Calculations on HfPtSi (space group Imm2) with MACE-MPA-0 (machine-learned potential) yield a G_VRH of 65.89 GPa, an aggregate Young's modulus Y (VRH) of 177.3 GPa, a ΔE (vs. F-43m phase) of -46.55 meV/atom, a Poisson's ratio (Voigt–Reuss–Hill average) of 0.345, a polycrystalline P-wave velocity of 4.585 km/s and a polycrystalline shear wave velocity of 2.229 km/s.
With Stillinger-Weber (force field), we obtain for Cd6S2TeSe3 (space group Cm) a G_VRH of 31.13 GPa, an aggregate Young's modulus Y (VRH) of 78.25 GPa, a highest zone-center phonon frequency of the computed cell of 355.3 1/cm, a ΔH_mix relative to Cd3STe2 (P3m1) and Cd3SSe2 (P3m1) of 6.041 meV/atom, a Poisson's ratio (Voigt–Reuss–Hill average) of 0.257 and a polycrystalline P-wave velocity of 4.153 km/s.
With PET-MAD-S 1.6 (machine-learned potential), we obtain for NaIn3P2Te2 (space group P-4m2) (remark: doubtful: the cell is unstable against strain in DFT) a G_VRH of 10.21 GPa, an aggregate Young's modulus Y (VRH) of 28.18 GPa, an elastic stiffness constant C11 of 75.48 GPa, an elastic stiffness constant C12 of 14.47 GPa, an elastic stiffness constant C13 of 28.91 GPa and an elastic stiffness constant C33 of 58.02 GPa.
Calculations on Ca3Ag2 (space group Immm) with PET-OMAD-S (machine-learned potential) yield a G_VRH of 12.63 GPa, an aggregate Young's modulus Y (VRH) of 33.41 GPa, a Poisson's ratio (Voigt–Reuss–Hill average) of 0.323, a polycrystalline P-wave velocity of 3.481 km/s, a polycrystalline shear wave velocity of 1.780 km/s and a Debye temperature from elastic constants of 195.5 K.
With PET-OMAD-S (machine-learned potential), we obtain for Al2B4N3P3 (space group C222) a G_VRH of 119.5 GPa, an aggregate Young's modulus Y (VRH) of 293.1 GPa, a Poisson's ratio (Voigt–Reuss–Hill average) of 0.226, a polycrystalline P-wave velocity of 10.32 km/s, a polycrystalline shear wave velocity of 6.138 km/s and a Debye temperature from elastic constants of 935.2 K.
Calculations on Zr2V3Cr (space group R-3m) with MACE-MPA-0 (machine-learned potential) (remark: doubtful: it relaxed to a cell whose proportions differ from the given one's by over 8%) yield a G_VRH of 33.62 GPa, an aggregate Young's modulus Y (VRH) of 93.13 GPa, an elastic stiffness constant C11 of 191.6 GPa, an elastic stiffness constant C12 of 109.0 GPa, an elastic stiffness constant C13 of 118.9 GPa and an elastic stiffness constant C33 of 147.6 GPa.
With MACE-MPA-0 (machine-learned potential), we obtain for CaGeAs2O8 (space group C2/m) a G_VRH of 46.46 GPa, an aggregate Young's modulus Y (VRH) of 112.9 GPa, a Poisson's ratio (Voigt–Reuss–Hill average) of 0.215, a polycrystalline P-wave velocity of 5.596 km/s, a polycrystalline shear wave velocity of 3.371 km/s and a Debye temperature from elastic constants of 469.4 K.
Calculations on Be2CdSe2Te (space group Cmc21) with PET-MAD-S 1.6 (machine-learned potential) yield a G_VRH of 31.21 GPa, an aggregate Young's modulus Y (VRH) of 79.73 GPa, a Poisson's ratio (Voigt–Reuss–Hill average) of 0.277, a polycrystalline P-wave velocity of 4.406 km/s, a polycrystalline shear wave velocity of 2.445 km/s and a Debye temperature from elastic constants of 289.1 K.
Calculations on CaYLiS3 (space group C2/m) with SevenNet-l3i5 (machine-learned potential) yield a G_VRH of 30.61 GPa, an aggregate Young's modulus Y (VRH) of 78.36 GPa, a Poisson's ratio (Voigt–Reuss–Hill average) of 0.280, a polycrystalline P-wave velocity of 5.784 km/s, a polycrystalline shear wave velocity of 3.196 km/s and a Debye temperature from elastic constants of 381.7 K.
Calculations on CdCoSnSe4 (space group I-4) with MACE-MPA-0 (machine-learned potential) (remark: not the ground state) yield a G_VRH of 13.11 GPa, an aggregate Young's modulus Y (VRH) of 33.14 GPa, an elastic stiffness constant C11 of 32.21 GPa, an elastic stiffness constant C12 of 18.00 GPa, an elastic stiffness constant C13 of 18.29 GPa and an elastic stiffness constant C33 of 37.60 GPa.
With GGA-PBEsol, we obtain for Cs2TeSOF4 (space group Cm) a G_VRH of 4.99 GPa, an aggregate Young's modulus Y (VRH) of 13.56 GPa, a Poisson's ratio (Voigt–Reuss–Hill average) of 0.358, a polycrystalline P-wave velocity of 2.299 km/s and a polycrystalline shear wave velocity of 1.081 km/s.
With PET-MAD-S 1.6 (machine-learned potential), we obtain for Na3F2Cl (space group P-3m1) a G_VRH of 24.82 GPa, an aggregate Young's modulus Y (VRH) of 61.92 GPa, an elastic stiffness constant C11 of 72.24 GPa, an elastic stiffness constant C12 of 25.57 GPa, an elastic stiffness constant C13 of 27.18 GPa and an elastic stiffness constant C33 of 63.68 GPa.
Calculations on GeTiO4 (space group Cmmm) with r²SCAN yield a G_VRH of 132.8 GPa, an aggregate Young's modulus Y (VRH) of 336.4 GPa, a Poisson's ratio (Voigt–Reuss–Hill average) of 0.267, a polycrystalline P-wave velocity of 9.009 km/s and a polycrystalline shear wave velocity of 5.081 km/s.
With MACE-MPA-0 (machine-learned potential), we obtain for Sc2Ge2Se7 (space group C2/m) a G_VRH of 13.07 GPa, an aggregate Young's modulus Y (VRH) of 35.32 GPa, a Poisson's ratio (Voigt–Reuss–Hill average) of 0.350, a polycrystalline P-wave velocity of 3.684 km/s, a polycrystalline shear wave velocity of 1.767 km/s and a Debye temperature from elastic constants of 193.9 K.
With PET-OMat-S (machine-learned potential), we obtain for Ba2AgCuAl6 (space group R-3m) a G_VRH of 14.27 GPa, an aggregate Young's modulus Y (VRH) of 39.18 GPa, an elastic stiffness constant C11 of 74.57 GPa, an elastic stiffness constant C12 of 50.02 GPa, an elastic stiffness constant C13 of 28.43 GPa and an elastic stiffness constant C33 of 97.80 GPa.
With PET-OMAD-S+D3(BJ) (machine-learned potential), we obtain for Y2Sc2AlN5 (space group R3m) a G_VRH of 135.8 GPa, an aggregate Young's modulus Y (VRH) of 330.9 GPa, an elastic stiffness constant C11 of 372.7 GPa, an elastic stiffness constant C12 of 117.2 GPa, an elastic stiffness constant C13 of 93.78 GPa and an elastic stiffness constant C33 of 407.5 GPa.
With SevenNet-l3i5 (machine-learned potential), we obtain for Lu2Zr2Se7 (space group Fd-3m) a G_VRH of 19.67 GPa, an aggregate Young's modulus Y (VRH) of 54.06 GPa, an elastic stiffness constant C11 of 110.0 GPa, an elastic stiffness constant C12 of 52.40 GPa, an elastic stiffness constant C44 of 15.17 GPa and a Poisson's ratio (Voigt–Reuss–Hill average) of 0.374.
With PET-MAD-S 1.6 (machine-learned potential), we obtain for Nb6MoSn (space group Pm-3) a G_VRH of 46.71 GPa, an aggregate Young's modulus Y (VRH) of 126.2 GPa, an elastic stiffness constant C11 of 207.1 GPa, an elastic stiffness constant C12 of 107.7 GPa, an elastic stiffness constant C44 of 44.82 GPa and a Poisson's ratio (Voigt–Reuss–Hill average) of 0.351.
Calculations on In3Al2P4Bi (space group R3m) with GGA-PBEsol yield a G_VRH of 29.27 GPa, an aggregate Young's modulus Y (VRH) of 75.99 GPa, an elastic stiffness constant C11 of 106.1 GPa, an elastic stiffness constant C12 of 46.09 GPa, an elastic stiffness constant C13 of 35.45 GPa and an elastic stiffness constant C33 of 119.0 GPa.
With MACE-MPA-0 (machine-learned potential), we obtain for BaCaBiSbO6 (space group R3) a G_VRH of 53.04 GPa, an aggregate Young's modulus Y (VRH) of 137.5 GPa, a highest zone-center phonon frequency of the computed cell of 656.8 1/cm, a ΔH_mix relative to Ca2BiSbO6 (R-3) and Ba2BiSbO6 (R-3) of 22.85 meV/atom, a Poisson's ratio (Voigt–Reuss–Hill average) of 0.296 and a polycrystalline P-wave velocity of 5.318 km/s.
Calculations on In2S2Se (space group I41md) with GGA-PBEsol yield a G_VRH of 10.60 GPa, an aggregate Young's modulus Y (VRH) of 26.49 GPa, an elastic stiffness constant C11 of 39.11 GPa, an elastic stiffness constant C12 of 6.97 GPa, an elastic stiffness constant C13 of 8.50 GPa and an elastic stiffness constant C33 of 33.05 GPa.
With r²SCAN, we obtain for Nb3Sb (space group Pm-3n) (at 4 GPa) a G_VRH of 94.99 GPa, an aggregate Young's modulus Y (VRH) of 245.8 GPa, an elastic stiffness constant C11 of 361.3 GPa, an elastic stiffness constant C12 of 117.2 GPa, an elastic stiffness constant C44 of 80.27 GPa and a Poisson's ratio (Voigt–Reuss–Hill average) of 0.294.
Calculations on KLiHgF6 (space group P312) with PET-MAD-S 1.6 (machine-learned potential) yield a G_VRH of 11.31 GPa, an aggregate Young's modulus Y (VRH) of 30.10 GPa, an elastic stiffness constant C11 of 48.93 GPa, an elastic stiffness constant C12 of 27.11 GPa, an elastic stiffness constant C13 of 19.20 GPa and an elastic stiffness constant C33 of 40.93 GPa.
With PET-OMAD-S (machine-learned potential), we obtain for TiRu3 (space group Pm-3m) a G_VRH of 95.77 GPa, an aggregate Young's modulus Y (VRH) of 255.7 GPa, an elastic stiffness constant C11 of 341.1 GPa, an elastic stiffness constant C12 of 216.2 GPa, an elastic stiffness constant C44 of 127.6 GPa and a Poisson's ratio (Voigt–Reuss–Hill average) of 0.335.
Calculations on ordered Hg0.5Zn0.5S (space group I-42d) with Stillinger-Weber (force field) yield a G_VRH of 23.06 GPa, an aggregate Young's modulus Y (VRH) of 62.74 GPa, an elastic stiffness constant C11 of 101.8 GPa, an elastic stiffness constant C12 of 63.18 GPa, an elastic stiffness constant C13 of 61.96 GPa and an elastic stiffness constant C33 of 95.86 GPa.
Calculations on YIr2Sn (space group I4/mmm) with MACE-MPA-0 (machine-learned potential) yield a G_VRH of 62.72 GPa, an aggregate Young's modulus Y (VRH) of 166.2 GPa, an elastic stiffness constant C11 of 218.2 GPa, an elastic stiffness constant C12 of 98.12 GPa, an elastic stiffness constant C13 of 143.4 GPa and an elastic stiffness constant C33 of 231.6 GPa.
With SevenNet-l3i5 (machine-learned potential), we obtain for LiLaYC3O9F (space group P3m1) a G_VRH of 34.83 GPa, an aggregate Young's modulus Y (VRH) of 92.78 GPa, a highest zone-center phonon frequency of the computed cell of 1465 1/cm, a Poisson's ratio (Voigt–Reuss–Hill average) of 0.332, a polycrystalline P-wave velocity of 5.937 km/s and a polycrystalline shear wave velocity of 2.978 km/s.
Calculations on MoWTi2Si4 (space group Pmm2) with SevenNet-l3i5 (machine-learned potential) yield a G_VRH of 59.49 GPa, an aggregate Young's modulus Y (VRH) of 159.6 GPa, a Poisson's ratio (Voigt–Reuss–Hill average) of 0.341, a polycrystalline P-wave velocity of 6.033 km/s, a polycrystalline shear wave velocity of 2.961 km/s and a Debye temperature from elastic constants of 402.1 K.
Calculations on Ti3Ir2NiSi3 (space group P-62m) with MACE-MPA-0 (machine-learned potential) yield a G_VRH of 72.80 GPa, an aggregate Young's modulus Y (VRH) of 191.7 GPa, an elastic stiffness constant C11 of 337.4 GPa, an elastic stiffness constant C12 of 172.4 GPa, an elastic stiffness constant C13 of 133.3 GPa and an elastic stiffness constant C33 of 164.7 GPa.
Calculations on TaAs (space group I41md) (at 8 GPa) with PET-OMAD-S (machine-learned potential) yield a G_VRH of 100.4 GPa, an aggregate Young's modulus Y (VRH) of 260.5 GPa, an elastic stiffness constant C11 of 335.3 GPa, an elastic stiffness constant C12 of 194.9 GPa, an elastic stiffness constant C13 of 157.3 GPa and an elastic stiffness constant C33 of 268.7 GPa.
Calculations on NiSnSb (space group F-43m) with PET-OMat-S (machine-learned potential) yield a G_VRH of 16.31 GPa, an aggregate Young's modulus Y (VRH) of 45.77 GPa, an elastic stiffness constant C11 of 130.1 GPa, an elastic stiffness constant C12 of 52.72 GPa, an elastic stiffness constant C44 of 8.34 GPa and a Poisson's ratio (Voigt–Reuss–Hill average) of 0.403.
Calculations on SrScInO4 (space group Cmc21) with GGA-PBEsol yield a G_VRH of 70.80 GPa, an aggregate Young's modulus Y (VRH) of 182.9 GPa, a highest zone-center phonon frequency of the computed cell of 643.7 1/cm, a ΔH_mix relative to SrSc2O4 (Cmcm) and SrIn2O4 (Cmcm) of 16.98 meV/atom, a Poisson's ratio (Voigt–Reuss–Hill average) of 0.292 and a polycrystalline P-wave velocity of 6.475 km/s.